Computed values

| compound | symmetry | theory | result |
|---|---|---|---|
| In4NiSr | Cmcm | DFT-r2SCAN | root mean square Fermi velocity 7.65 10⁵ m/s; ω_p,mid/ω_p,min 1.2 |
| Al5Zn3Ca2 | Ibam | DFT-r2SCAN | root mean square Fermi velocity 7.40 10⁵ m/s; ω_p,mid/ω_p,min 1.3 |
| CdTaS2 | P63/mmc | DFT-r2SCAN | root mean square Fermi velocity 5.35 10⁵ m/s; plasma frequency along the a axis 4.79 eV; plasma frequency along the b axis 4.79 eV; plasma frequency for light polarized along c 1.35 eV |
| Sc3AsSe | P21/m | DFT-r2SCAN | root mean square Fermi velocity 2.69 10⁵ m/s; plasma frequency along the a axis 2.40 eV; plasma frequency along the b axis 1.80 eV; plasma frequency for light polarized along c 2.18 eV |